DFT results

HfTiO<sub>4</sub> (Pc), -0.8% (001) biaxial strain
functional: PET-OMat-S (machine-learned potential)
V/N: 10.9 Å³/atom

Ti<sub>3</sub>S<sub>5</sub>Se (P3m1)
functional: r2SCAN+D3(BJ)-ATM+SOC
electronic DOS in a window of about ±0.2 eV centered on the Fermi energy: 0.143 states/eV per atom